Calculated properties

formula & symmetry & theory & median of the optical transition energies [eV] \\
\hline
YZnAsO & P4/nmm & HSE06+BSE & 4.222 \\